{"formula": "amorphous indium gallium oxide with an atomic In:Ga ratio of 2:1", "case": "O atom (neighbours Ga at 2.04 Å (which has 5 O), In at 2.07 Å (5 O), In at 2.24 Å (4 O), In at 2.27 Å (5 O); 2.57 Å from the defect) at an O vacancy holding one H (charge -1; as H on metal; the missing O was bonded to 4 In; nearest metals In at 2.1 Å, In at 2.2 Å, In at 2.3 Å, In at 2.4 Å and Ga at 2.7 Å)", "xc": "r2SCAN ΔSCF", "remark": "not checked against measurements; a learned potential made the glass; it may ionize in a larger cell; metals trap two of the electrons, and in HSE06 such forms are almost never as stable as charge +1; without the cell's charged background, about 0.2 eV higher per unit of positive charge", "XPS chemical shift ΔE_b of the O 1s level relative to its mean in the defect-free film [eV]": -0.04}